DFT-LDA run on PtS2Se2Sn (space group Pm, no. 6), sheet, thickness of 3 layers (remark: doubtful) finished: ionisation energy = 6.14 eV
PBE+D3(BJ) run on BeHgTe3Zn(010) (space group Cm, no. 8), film thickness 4.3 Å finished: CBM depth below vacuum = 3.22 eV
PBE+D3(BJ) run on La2OS2(010) (space group Pnma, no. 62), film thickness 4.1 Å finished: ionisation energy = 5.05 eV
rev-vdW-DF2 run on GeIn2Te4 (space group R-3m, no. 166), sheet, thickness of 2 layers finished: average DOS within approximately ±0.2 eV of the Fermi level = 0.278 states/eV per atom
Stillinger-Weber (force field) run on Cd4HgTe5 (space group Imm2) finished: G_VRH = 18.73 GPa, aggregate Young's modulus Y (VRH) = 49.00 GPa
PW91 run on Nb2Ru9Ta(0001) (space group P-3m1, no. 164), film thickness 13.3 Å finished: electron work function = 4.41 eV
DFT (PBEsol) run on 2H-AsGa(11-20), film thickness 4.0 Å finished: CBM depth below vacuum = 3.79 eV [expt.: AsGa (cubic, F-43m): electron affinity 4.07 eV]
PBE+D3(BJ) run on CdMg3O4 (space group P-43m, no. 215) finished: average volume per atom = 12.9 Å3/atom